Calculated properties

r²SCAN run on diamond cubic elemental silicon (space group Fd-3m), As–vacancy pair, net charge +1 e (remark: such values missed their lab check; one k-point can split like atoms by about 0.3 eV; the frozen core may make Si's shifts 10 to 20% too large) finished: Si 2p core-electron binding energy shift ΔCEBE referenced to defect-free bulk (initial-state model, mean of 3 atoms at a distance of 2.9 Å from the defect centre) = 0.74 eV, Si 2p core-electron binding energy shift ΔCEBE referenced to defect-free bulk (initial-state model, mean of 3 atoms at a distance of 3.0 Å from the defect centre) = 0.44 eV, Si 2p core-electron binding energy shift ΔCEBE referenced to defect-free bulk (initial-state model, mean of 6 atoms at a distance of 3.9 Å from the defect centre) = 0.36 eV, Si 2p core-electron binding energy shift ΔCEBE referenced to defect-free bulk (initial-state model, mean of 3 atoms at a distance of 4.0 Å from the defect centre) = 0.20 eV